| crystal | symmetry | case | theory | Hf-O bond length (most elongated bond of this type) under a tensile strain of 0% [angstrom] | Hf-O bond length (most elongated bond of this type) under a tensile strain of 1% [angstrom] | Hf-O bond length (most elongated bond of this type) under a tensile strain of 2.5% [angstrom] | Hf-O bond length (most elongated bond of this type) under a tensile strain of 5% [angstrom] | Hf-O bond length (most elongated bond of this type) under a tensile strain of 7.5% [angstrom] | Hf-O bond length (most elongated bond of this type) under a tensile strain of 10% [angstrom] |
|---|---|---|---|---|---|---|---|---|---|
| HfO2 | Pca21 | polar orthorhombic structure, axes b < c < a, in tension along [010], other stresses relaxed | r²SCAN | 2.033 | 2.041 | 2.054 | 2.080 | 2.112 | 2.155 |